Simulation summary

## AgLi2Sb [Cmcm], +2.4% biaxial strain in the (001) plane, other dimensions held
GGA-PBE results
energy relative to the unstrained cell: 4.449 meV/atom
mean in-plane stress, positive in tension: 1.456 GPa

## AsBaNiO6Sr [F-43m], +2% uniaxial strain along [001]
GGA-PBEsol results
energy relative to the unstrained cell: 2.470 meV/atom
uniaxial stress, positive in tension: 3.368 GPa

## GeO4Zr [Cmmm], +2% uniaxial strain along [100]
DFT-LDA results
energy relative to the unstrained cell: 4.535 meV/atom
uniaxial stress, positive in tension: 6.678 GPa

## CoCu [P3m1], -1% biaxial strain in the (0001) plane
MEAM (force field) results
energy relative to the unstrained cell: 2.306 meV/atom
mean in-plane stress, positive in tension: -3.281 GPa

## W2S3Se, sheet, +1% uniaxial strain along a shortest lattice vector
PET-OMAD-S (machine-learned potential) results
energy relative to the unstrained cell: 1.242 meV/atom
uniaxial stress, positive in tension: 1.308 N/m

## Al2Ga2GeO8 [Cm], +2% uniaxial strain along [001], other dimensions held
GGA-PBEsol results
energy relative to the unstrained cell: 3.870 meV/atom
uniaxial stress, positive in tension: 6.318 GPa

## ordered GeSe0.5Te0.5 [Cm], -2% biaxial strain in the (010) plane
DFT-LDA results
energy relative to the unstrained cell: 6.598 meV/atom
mean in-plane stress, positive in tension: -2.384 GPa

## MoO9Re2 [P4/mmm], +2% biaxial strain in the (100) plane, other dimensions held
MACE-MPA-0 (machine-learned potential) results
energy relative to the unstrained cell: 18.24 meV/atom
mean in-plane stress, positive in tension: 9.803 GPa

## SZn [P3m1], -1.2% biaxial strain in the (0001) plane
Stillinger-Weber (force field) results
energy relative to the unstrained cell: 2.079 meV/atom
mean in-plane stress, positive in tension: -1.527 GPa

## cubic CdTe, -1.5% biaxial strain in the (001) plane
r²SCAN results
energy relative to the unstrained cell: 2.255 meV/atom
mean in-plane stress, positive in tension: -0.614 GPa

## W2SSe3 [P3m1], +1.5% uniaxial strain along [1-100]
r2SCAN+D3(BJ) results
energy relative to the unstrained cell: 2.807 meV/atom
uniaxial stress, positive in tension: 2.977 GPa

## GeSiTaTi [Pmmm], -3% biaxial strain in the (001) plane
GGA-PBEsol results
energy relative to the unstrained cell: 17.92 meV/atom
mean in-plane stress, positive in tension: -5.943 GPa

## Na2NbO6Ta [Fm-3m], +2% uniaxial strain along [110]
MACE-MPA-0 (machine-learned potential) results
energy relative to the unstrained cell: 3.426 meV/atom
uniaxial stress, positive in tension: 4.327 GPa

## TiGeSi [C2/c], -0.8% biaxial strain in the (001) plane
PET-MAD-S 1.6 (machine-learned potential) results
energy relative to the unstrained cell: 1.281 meV/atom
mean in-plane stress, positive in tension: -1.798 GPa

## BiGeSbTe4 [P2], +1.2% biaxial strain in the (001) plane
DFT-LDA results
energy relative to the unstrained cell: 1.476 meV/atom
mean in-plane stress, positive in tension: 0.586 GPa

## N2W [P-6m2], +1% uniaxial strain along [1-100]
GGA-PBEsol results
energy relative to the unstrained cell: 1.517 meV/atom
uniaxial stress, positive in tension: 5.213 GPa

## AsNaZn [P4/nmm], +1.5% biaxial strain in the (001) plane
GGA-PBE results
energy relative to the unstrained cell: 2.431 meV/atom
mean in-plane stress, positive in tension: 1.259 GPa

## rock-salt MgSe [Fm-3m], +0.75% uniaxial strain along [110]
r²SCAN results
energy relative to the unstrained cell: 0.405 meV/atom
uniaxial stress, positive in tension: 0.840 GPa

## P2SrZn2 [P-3m1], +4.5% shear strain between [11-20] and [0001]
r²SCAN results
energy relative to the unstrained cell: 5.102 meV/atom
shear stress: 1.785 GPa

## Si6Ta2Zr [C222], -2.4% biaxial strain in the (010) plane
SevenNet-l3i5 (machine-learned potential) results
energy relative to the unstrained cell: 20.70 meV/atom
mean in-plane stress, positive in tension: -9.322 GPa

## CuPt-ordered InAlP2 [R3m], -4.5% biaxial strain in the (0001) plane, other dimensions held
GGA-PBE results
energy relative to the unstrained cell: 56.12 meV/atom
mean in-plane stress, positive in tension: -9.306 GPa

## ordered TiSi0.875Ge0.125 [P2/m], -1.2% uniaxial strain along [100]
PET-OMAD-S (machine-learned potential) results
remark: doubtful
energy relative to the unstrained cell: 0.281 meV/atom
uniaxial stress, positive in tension: -0.463 GPa

## AlGaNP [Pmc21], -0.75% biaxial strain in the (001) plane
SevenNet-l3i5 (machine-learned potential) results
energy relative to the unstrained cell: 0.790 meV/atom
mean in-plane stress, positive in tension: -1.132 GPa

## α-quartz SiO2 [P3121], +3% biaxial strain in the (11-20) plane
PET-OMat-S (machine-learned potential) results
energy relative to the unstrained cell: 7.735 meV/atom
mean in-plane stress, positive in tension: 3.197 GPa